DFT results

Crystal  System  Theory  Remark  Result
α-cristobalite SiO₂(101) surface with 4.9 single silanol groups per nm²  band of the symmetric C-H stretch of CH3 bonded to Si (3 modes per cell) at the reacting site after the step Hf-O-H* + SiMe3(NMe2) → Hf-O-SiMe3* + HNMe2 (earlier: HfCl4 binds at O-H and loses Cl as HCl, then H2O replaces the grafted group's Cl with OH, releasing HCl (three times)), 1.6 nm² surface cell  PBEsol  not checked against measurements; another conformer than in r2SCAN+rVV10; a dipole slope is far from the other methods'; the product may have lower forms; rough, from few k-points  infrared intensity (per cell, summed over both in-plane directions) 4.3 km/mol
otherwise H-terminated Si(001)-2×1  band of the Si-H stretch of SiH3 bonded to C (2 modes per cell) at the reacting site after the step Si2H6(g) → SiH3* + SiH3* (at the two atoms of one dimer (bare Si and bare C)), 2.4 nm² surface cell  PBEsol  not checked against measurements; the product may have lower forms  infrared intensity (per cell, field normal to the surface) 30 km/mol
β-Si₃N₄(101̄0) with 4.5 NH₂/nm² and 4.5 NH/nm²  band of the symmetric N-H stretch of hydrogen-bonded NH2 bonded to Si (2 modes per cell) at the reacting site before the step N-H* + SiMe3(NMe2) → N-SiMe3* + HNMe2, 1.3 nm² surface cell  PBEsol  not checked against measurements  infrared intensity (per cell, field normal to the surface) 4.2 km/mol
amorphous InGaZnO₄ with 6.9 OH/nm²  band of the O-H stretch of hydrogen-bonded OH bonded to Ga and In (one mode per cell) at the reacting site after the step O-SiH2(NEt2)* + H2O → O-SiH2(OH)* + HNEt2 (earlier: SiH2(NEt2)2 binds at O-H and loses NEt2 as HNEt2), 1.2 nm² surface cell  PBEsol  not checked against measurements; one small patch, and a learned potential made the glass; the product may have lower forms  infrared intensity (per cell, field normal to the surface) 15 km/mol